Calculated properties

CuMnO2 (space group P-1), under uniaxial strain of +1.5% in the [001] direction / DFT (PBE) / magnetization M 0.00 μB/atom